| formula | symmetry | system | theory | remark | result |
|---|---|---|---|---|---|
| CsKRbAu3As2 | R3m | 1 + 1 superlattice | rSCAN | doubtful: it includes the strain energy of another functional's geometry | heat of formation -0.57 eV/atom |
| hexagonal NiGe (nickel germanide) | P6/mmm, No. 191 | - | DFT (r2SCAN) | - | density of states within about 0.4 eV of the Fermi energy 0.590 states/eV per atom |
| orthorhombic PbCdAsP | I2_12_12_1, No. 24 | (1,1) superlattice | SG4 | - | heat of formation 0.15 eV/atom |
| monoclinic MoNbAs2 | C2, No. 5 | (3,3) superlattice | WC | doubtful: it includes the strain energy of another functional's geometry | heat of formation -0.45 eV/atom |